Calculated properties

DFT-HSE06 gives the (Ca_Ga + Fᵢ) complex in hexagonal GaN (charge -1, spin 1/2, about C1 symmetry, nucleus: N with 3 Ga at 1.89 to 2.04 Å and 1 Ca at 2.40 Å, with the most spin) a ¹⁴N HFC principal value Aii (lowest in magnitude) of -10.6 MHz, a ¹⁴N principal hyperfine coupling constant (middle by magnitude) of -10.8 MHz, a ¹⁴N HFC tensor principal value of greatest magnitude of 101 MHz and a core polarisation term of the ¹⁴N isotropic HFCC of -38.1 MHz.

DFT-HSE06 predicts that Ag on Al's site in wurtzite AlN in P63mc (charge -1, spin 1/2, about C3v symmetry, nucleus: N with 3 Al at 1.86 to 1.87 Å and 1 Ag at 2.14 Å, with the most spin) has a ¹⁴N HFC principal value Aii (lowest in magnitude) of 2.73 MHz, a ¹⁴N principal hyperfine coupling constant (middle by magnitude) of 2.73 MHz, a ¹⁴N HFC tensor principal value of greatest magnitude of 59.0 MHz and a core polarisation term of the ¹⁴N isotropic HFCC of -18.7 MHz.